* L12 TaIr3 (space group Pm-3m), Pd substituting for Ir, 1 in 24: HSE12s density of electronic states g(E) within roughly 0.4 eV on either side of the Fermi level 0.248 states/eV per atom
* RhPd4Cu5 (space group P4/mmm), neutral Cu_Pd defect (site 1 of 2), 40-atom cell: r2SCAN density of electronic states g(E) within roughly 0.4 eV on either side of the Fermi level 0.826 states/eV per atom, spin polarization near the Fermi level -21.94 %, net μ_spin per cell 5.307 μ_B, maximum local spin moment 0.962 μ_B
* Ca5Sn3H (space group Fmmm), neutral H vacancy, 36-atom cell: TASK density of electronic states g(E) within roughly 0.4 eV on either side of the Fermi level 0.427 states/eV per atom
* LaPd4Zn7Ga (space group P1), middle pair: r2SCAN density of electronic states g(E) within roughly 0.4 eV on either side of the Fermi level 0.427 states/eV per atom, pair association energy (negative favors association) 0.008 eV
* Mn3FeCoPd2Ni (space group C2/m): HISS density of electronic states g(E) within roughly 0.4 eV on either side of the Fermi level 0.181 states/eV per atom, spin polarization near the Fermi level 32.84 %, maximum local spin moment 4.222 μ_B
* Sc8Ge3BiTe4 (space group R-3m): r2SCAN-L density of electronic states g(E) within roughly 0.4 eV on either side of the Fermi level 0.277 states/eV per atom
* MnAu2Al (space group P4/mmm): r2SCAN (remark: not the ground state) density of electronic states g(E) within roughly 0.4 eV on either side of the Fermi level 0.366 states/eV per atom, spin polarization near the Fermi level -27.85 %, maximum local spin moment 4.236 μ_B
* AlB2-type MgB2 (space group P6/mmm), Zr substituting for Mg, 4.17% Zr: PBEsol density of electronic states g(E) within roughly 0.4 eV on either side of the Fermi level 0.216 states/eV per atom
* Sr2Au3AgAl4 (space group C222), Cd_Al defect (site 3 of 3), 1 in 12: r2SCAN+SOC density of electronic states g(E) within roughly 0.4 eV on either side of the Fermi level 0.449 states/eV per atom
* Fe2Co (space group P-6m2), Pd_Co defect, 1 in 18: PBEsol (remark: doubtful) density of electronic states g(E) within roughly 0.4 eV on either side of the Fermi level 1.463 states/eV per atom, spin polarization near the Fermi level 5.64 %, net μ_spin per cell 7.67 μ_B, maximum local spin moment 1.604 μ_B
* Mn2Fe2PtNi11 (space group P2/m), Ru_Fe defect, 1 in 4: PBEsol density of electronic states g(E) within roughly 0.4 eV on either side of the Fermi level 0.990 states/eV per atom, spin polarization near the Fermi level -13.27 %, net μ_spin per cell 37.18 μ_B, maximum local spin moment 3.292 μ_B
* Nb6FeRh (space group Pm-3), Pt_Rh defect, 1 in 4: mBEEF (remark: doubtful: the average over energy may be far from the value at the Fermi level itself, and can even change the other way) density of electronic states g(E) within roughly 0.4 eV on either side of the Fermi level 0.788 states/eV per atom
* YbCu2 (space group P63/mmc), Mn substituting for Cu (site 1 of 2), 1 in 24: r2SCAN+rVV10 (remark: doubtful: the average over energy may be far from the value at the Fermi level itself, and can even change the other way) density of electronic states g(E) within roughly 0.4 eV on either side of the Fermi level 2.554 states/eV per atom, spin polarization near the Fermi level -7.11 %
* NbMo3S7Se (space group Pm): TM (remark: doubtful) density of electronic states g(E) within roughly 0.4 eV on either side of the Fermi level 0.271 states/eV per atom
* La6Pd6Ag6Al11Ga (space group Cmm2): r2SCAN+D3(BJ) density of electronic states g(E) within roughly 0.4 eV on either side of the Fermi level 0.604 states/eV per atom
* FeCo4Ni4 (space group I4/mmm), Pt_Ni defect, 1 in 12: WC density of electronic states g(E) within roughly 0.4 eV on either side of the Fermi level 1.096 states/eV per atom, spin polarization near the Fermi level -61.98 %, net μ_spin per cell 34.87 μ_B, maximum local spin moment 2.736 μ_B
* Sr2Pt3GaSi4 (space group P-4m2), neutral Ga_Si defect (site 3 of 3), 30-atom cell: LDA density of electronic states g(E) within roughly 0.4 eV on either side of the Fermi level 0.375 states/eV per atom
* SrPtIn4 (space group Cmcm): BEEF-vdW density of electronic states g(E) within roughly 0.4 eV on either side of the Fermi level 0.388 states/eV per atom
* Co3AlCu3 (space group Cm): v2-sregTM density of electronic states g(E) within roughly 0.4 eV on either side of the Fermi level 0.626 states/eV per atom, spin polarization near the Fermi level -48.77 %, maximum local spin moment 1.763 μ_B
* Rh2PdZn3 (space group P4/mmm), neutral v_Zn defect (8-fold site), 24-atom cell: PBEsol density of electronic states g(E) within roughly 0.4 eV on either side of the Fermi level 0.692 states/eV per atom
* Sr2NiSbO6 (space group Fm-3m): TM density of electronic states g(E) within roughly 0.4 eV on either side of the Fermi level 0.161 states/eV per atom
* CrMnPd6 (space group P4/mmm): r2SCAN density of electronic states g(E) within roughly 0.4 eV on either side of the Fermi level 1.076 states/eV per atom, spin polarization near the Fermi level 22.10 %, maximum local spin moment 4.311 μ_B
* Zr6TiC7 (space group R-3m): r2SCAN+SOC density of electronic states g(E) within roughly 0.4 eV on either side of the Fermi level 0.143 states/eV per atom
* La8SbP3Te4 (space group R-3m), neutral Te vacancy (site 1 of 2), 32-atom cell: mBEEF density of electronic states g(E) within roughly 0.4 eV on either side of the Fermi level 0.499 states/eV per atom
* Zr2NiSi3 (space group Fmmm): HSE06 density of electronic states g(E) within roughly 0.4 eV on either side of the Fermi level 0.203 states/eV per atom
* BaSrHfNbO6 (space group F-43m), N_O defect, 1 in 24: HISS density of electronic states g(E) within roughly 0.4 eV on either side of the Fermi level 0.183 states/eV per atom
* HfN (space group P63/mmc), C_N defect, 1 in 16: r2SCAN density of electronic states g(E) within roughly 0.4 eV on either side of the Fermi level 0.163 states/eV per atom
* Hf8Si (space group I4/mmm), vanadium substituting for hafnium (next to 10 Hf and 2 Si), 1 in 24: r2SCAN density of electronic states g(E) within roughly 0.4 eV on either side of the Fermi level 0.962 states/eV per atom
* Ti5Si3 (space group P63/mcm), Nb substituting for Ti (15-fold site), 5% Nb: r2SCAN density of electronic states g(E) within roughly 0.4 eV on either side of the Fermi level 0.667 states/eV per atom
* CrCoB (space group Fmmm): PBEsol density of electronic states g(E) within roughly 0.4 eV on either side of the Fermi level 0.942 states/eV per atom, spin polarization near the Fermi level -5.26 %, maximum local spin moment 0.697 μ_B
* YHfB4 (space group P-3m1), Zr_Hf defect, 1 in 9: HSE06 density of electronic states g(E) within roughly 0.4 eV on either side of the Fermi level 0.190 states/eV per atom
* Sc4BiTe3 (space group Cmmm): PBEsol density of electronic states g(E) within roughly 0.4 eV on either side of the Fermi level 0.657 states/eV per atom, VRH shear modulus G 33.34 GPa, Hill-averaged Young's modulus 86.13 GPa, Hill-averaged Poisson ratio 0.292, polycrystalline longitudinal sound velocity 4.195 km s⁻¹, isotropic aggregate VS 2.275 km s⁻¹